DFT results

According to DFT-r2SCAN, a Ga atom (bonded to 4 O at 1.82 to 1.88 Å) in amorphous InGaZnO4 quenched at 270 K/ps (defect-free, quenched sample 3) (remark: such values missed their lab check; a learned potential made the glass) has a C_Q (e²qQ/h) of ⁷¹Ga of -16.2 MHz and an asymmetry parameter η of the electric field gradient tensor of 0.85.

At the DFT-r2SCAN level, a Ga atom (bonded to 4 O; 2.31 Å from the defect) at an O vacancy holding two H (charge +2; as one H on metal and a hydroxyl; the missing O was bonded to 2 In, 1 Ga and 1 Zn; nearest metals Zn at 1.9 Å, In at 2.2 Å, Ga at 2.4 Å, In at 2.6 Å and Zn at 3.2 Å) in amorphous InGaZnO_x (In/Ga/Zn molar ratio 2/1/2) (remark: such values missed their lab check; a learned potential made the glass) shows a C_Q (e²qQ/h) of ⁷¹Ga of 9.1 MHz and an asymmetry parameter η of the electric field gradient tensor of 0.53.

At the DFT-r2SCAN level, a Ga atom (bonded to 4 O at 1.79 to 1.90 Å) in amorphous InGaZnO_x (In/Ga/Zn molar ratio 1/2/1) (defect-free, quenched sample 3) (remark: such values missed their lab check; a learned potential made the glass; the sign means little, as η is near 1) shows a C_Q (e²qQ/h) of ⁷¹Ga of -29.9 MHz and an asymmetry parameter η of the electric field gradient tensor of 0.92.

According to DFT-r2SCAN, a Ga atom (bonded to 4 O; 3.74 Å from the defect) at an O vacancy holding one H (charge -1; as H on metal; the missing O was bonded to 2 In and 1 Ga; nearest metals Ga at 1.8 Å, In at 2.2 Å, In at 2.2 Å, Ga at 3.4 Å and In at 3.5 Å) in amorphous InGaZnO_x (In/Ga/Zn molar ratio 2/3/1) (remark: such values missed their lab check; a learned potential made the glass; it may ionize in a larger cell; metals trap two of the electrons, and in HSE06 such forms are almost never as stable as charge +1; includes a lasting rearrangement of the glass; the sign means little, as η is near 1) has a C_Q (e²qQ/h) of ⁷¹Ga of 9.0 MHz and an asymmetry parameter η of the electric field gradient tensor of 1.